[r2SCAN ΔSCF on HSE06 geometries] SiO2 on Si(001), Si atom (bonded to 1 O at 1.67 Å and 3 Si at 2.36 to 2.57 Å; 1.4 Å from the defect's centre; 0.6 Å into the Si from the interface) at an O vacancy (charge 0; 0.5 Å into the amorphous SiO2 from the interface) in a stack (remark: atoms' shifts narrowly missed their lab check; one small model of the interface; the frozen core made Si's shifts 12% too large in test molecules): Si 2p CLS vs. the same atom with the defect absent = -0.55 eV